[r²SCAN] RbY₂InS₄ (P-6m2) (remark: without LO-TO splitting): top zone-centre optical mode = 311 cm^-1
[r²SCAN] MgZn5S3Se3 (P3m1) (remark: without LO-TO splitting): top zone-centre optical mode = 385 cm^-1